With DFT-LDA, we obtain for orthorhombic CaZnSi in Imma, #74 a density of states within about 0.2 eV of the Fermi level of 0.342 states/eV per atom.

With r2SCAN meta-GGA, we obtain for trigonal TiZr₃Mo₂C₃ in P3m1, #156 a density of states within about 0.2 eV of the Fermi level of 0.956 states/eV per atom.

Calculations on hexagonal ReIn in P6/mmm, #191 with LDA (VWN) yield a density of states within about 0.2 eV of the Fermi level of 0.405 states/eV per atom.

With r2SCAN meta-GGA, we obtain for TiNi4Ga in Cmmm a density of states within about 0.2 eV of the Fermi level of 0.751 states/eV per atom, a Drude plasma energy (mean over directions) of 4.385 eV and a resistivity times mean free path, ρλ (mean over directions) of 9.300 10⁻¹⁶ Ω m².

Calculations on tetragonal Ag₄SnSb in P4/mmm, #123 with r2SCAN meta-GGA yield a density of states within about 0.2 eV of the Fermi level of 0.347 states/eV per atom.

With DFT-LDA, we obtain for trigonal VTi₂SiC₄ in P3m1, #156 (uniaxial ε_[11-20] = -1.5%, ε⊥ = 0) a density of states within about 0.2 eV of the Fermi level of 0.368 states/eV per atom.

Calculations on tetragonal FeMn₄ in I4/m, #87 with PBEsol+SOC (remark: not the ground state; doubtful) yield a density of states within about 0.2 eV of the Fermi level of 1.556 states/eV per atom.

With mBEEF, we obtain for HfZr3Zn2 in P4mm a density of states within about 0.2 eV of the Fermi level of 0.934 states/eV per atom.

With DFT (PBEsol), we obtain for rhombohedral ordered CdS₀.₆Se₀.₄ in R-3m, #166 a density of states within about 0.2 eV of the Fermi level of 0.139 states/eV per atom.

With DFT-LDA, we obtain for tetragonal InB₃P₄ in P-4m2, #115 a density of states within about 0.2 eV of the Fermi level of 0.074 states/eV per atom.

Calculations on B2 NiAl in Pm-3m (-2% uniaxial strain along [110]) with DFT (PBEsol) yield a density of states within about 0.2 eV of the Fermi level of 0.414 states/eV per atom, a mean Fermi velocity of 6.980 10⁵ m/s, an energy relative to the unstrained cell of 3.754 meV/atom and a uniaxial stress, positive in tension of -4.835 GPa.

Calculations on orthorhombic Hf₂MoN in Immm, #71 with r2SCAN+SOC yield a density of states within about 0.2 eV of the Fermi level of 0.628 states/eV per atom and a mean Fermi velocity of 2.929 10⁵ m/s.

Calculations on tetragonal Ge₅C in I-4m2, #119 with r2SCAN meta-GGA yield a density of states within about 0.2 eV of the Fermi level of 0.062 states/eV per atom.

Calculations on tetragonal Ni₂InAuSn₂ in P-4m2, #115 (at the lattice parameters of Cu₂InAuSn₂) with DFT (PBEsol) yield a density of states within about 0.2 eV of the Fermi level of 0.532 states/eV per atom.

With mBEEF, we obtain for Sc3Si in Pm-3m (on the lattice of Sc3Ga) a density of states within about 0.2 eV of the Fermi level of 1.901 states/eV per atom and a mean Fermi velocity of 2.161 10⁵ m/s.

Calculations on tetragonal BaMg₄Ga₂Si in P4/mmm, #123 with SCAN+rVV10 yield a density of states within about 0.2 eV of the Fermi level of 0.326 states/eV per atom.

With r2SCAN+D3(BJ), we obtain for laitakarite (Bi₄Se₂S) (at a pressure of 1.5 GPa) a density of states within about 0.2 eV of the Fermi level of 0.081 states/eV per atom.

With AM05, we obtain for Sc2NiAs in Amm2 a density of states within about 0.2 eV of the Fermi level of 0.699 states/eV per atom and a mean Fermi velocity of 2.559 10⁵ m/s.

With HSE06 hybrid DFT, we obtain for tetragonal LaB₂C₂ in I4/mcm, #140 (at the lattice parameters of YB₂C₂) a density of states within about 0.2 eV of the Fermi level of 0.131 states/eV per atom.

With vdW-DF-C09, we obtain for rhombohedral LaPtZn₂ in R3m, #160 a density of states within about 0.2 eV of the Fermi level of 0.590 states/eV per atom and a mean Fermi velocity of 4.963 10⁵ m/s.

Calculations on orthorhombic TiGa in Cmcm, #63 with HSE06 hybrid DFT yield a density of states within about 0.2 eV of the Fermi level of 0.525 states/eV per atom, a mean Fermi velocity of 5.364 10⁵ m/s and an energy relative to the P4/mmm structure of 54.96 meV/atom.

With r2SCAN meta-GGA, we obtain for cubic MnFe₂Si in Fm-3m, #225 (-0.75% strain applied along the [001] axis) a density of states within about 0.2 eV of the Fermi level of 0.788 states/eV per atom, a mean Fermi velocity of 1.641 10⁵ m/s, a spin polarisation near the Fermi level of 99.08 %, a largest spin moment on one atom of 2.826 μB, an energy relative to the unstrained cell of -1.472 meV/atom and a uniaxial stress, positive in tension of 2.126 GPa.

Calculations on Ti4ZrN4 in I4/m (on the lattice of Hf4ZrN4) with HSE06 hybrid DFT yield a density of states within about 0.2 eV of the Fermi level of 0.434 states/eV per atom.

Calculations on η-AuSn₄ in Ccce, #68 (+0.8% strain applied along the [100] axis) with r2SCAN meta-GGA yield a density of states within about 0.2 eV of the Fermi level of 0.408 states/eV per atom, an energy relative to the unstrained cell of 0.485 meV/atom and a uniaxial stress, positive in tension of 0.505 GPa.

Calculations on Si3CGe2 in I-4m2 (-1.2% uniaxial strain along [110]) with DFT-LDA yield a density of states within about 0.2 eV of the Fermi level of 0.070 states/eV per atom, an energy relative to the unstrained cell of 1.093 meV/atom and a uniaxial stress, positive in tension of -1.696 GPa.

Calculations on trigonal ZrPt₂S₂Se₄ in P3m1, #156 (+3% [11-20]/[1-100] shear strain) with r2SCAN+rVV10 yield a density of states within about 0.2 eV of the Fermi level of 0.102 states/eV per atom, an energy relative to the unstrained cell of 3.471 meV/atom and a shear stress of 1.713 GPa.

Calculations on tetragonal ordered NiAl₀.₅Ga₀.₅ in P4/mmm, #123 with r2SCAN meta-GGA yield a density of states within about 0.2 eV of the Fermi level of 0.415 states/eV per atom and a mean Fermi velocity of 6.836 10⁵ m/s.

Calculations on zinc blende Sn₀.₅Ge₀.₅ (-1.5% isotropic strain within the (110) plane) with DFT (PBEsol) yield a density of states within about 0.2 eV of the Fermi level of 0.044 states/eV per atom, an energy relative to the unstrained cell of 4.641 meV/atom and a mean in-plane stress, positive in tension of -1.649 GPa.

With WC, we obtain for trigonal ordered Sn₀.₁₂₅Si₀.₈₇₅ in P3m1, #156 (uniaxial ε_[1-100] = -2.4%, ε⊥ = 0) a density of states within about 0.2 eV of the Fermi level of 0.103 states/eV per atom.

With mBEEF, we obtain for PtRu3 in Pm-3m (on the lattice of PtCu3) a density of states within about 0.2 eV of the Fermi level of 0.774 states/eV per atom and a mean Fermi velocity of 7.399 10⁵ m/s.

Calculations on monoclinic ordered Sr₀.₅Ca₀.₅ScAsO in Pm, #6 with rVV10 yield a density of states within about 0.2 eV of the Fermi level of 0.032 states/eV per atom.

With r2SCAN meta-GGA, we obtain for tetragonal Nb₄Rh in I4/m, #87 a density of states within about 0.2 eV of the Fermi level of 0.678 states/eV per atom.